How well do first-principles methods describe Y3Os4Ge13 (Pm-3n)?

### Band gap
| source | value | notes |
|---|---|---|
| r2SCAN meta-GGA | 0.00 eV | calculated |
| measured | 0 eV | Pr3Rh4Sn13 type, cP40, a metal, no gap |